First-principles data

KYTe<sub>2</sub>(0001) slab in R-3m, rhombohedral by r²SCAN -> surface energy 0.42 J m⁻²
AgAsO<sub>3</sub>(100) slab in Fd-3m, cubic by r²SCAN -> surface energy 0.93 J m⁻²
Hf<sub>4</sub>P<sub>2</sub>N<sub>3</sub>(0001) slab in R-3m, rhombohedral by r²SCAN -> surface energy 0.44 J m⁻²
MoB<sub>2</sub>O<sub>6</sub>(001) slab in P2<sub>1</sub>, monoclinic by r2SCAN+rVV10 -> surface energy 0.16 J m⁻²